Computed values

Formula, Symmetry, Functional, Result
NO₂B₂F₇, "C2/c, no. 15", HSE06, theoretical smallest valence-to-conduction band separation at the same k-point 6.19 eV
columbite manganese niobate, -, "PBEsol+U, of the electrons alone, at long wavelengths", index of refraction (n) 2.371; birefringence 0.128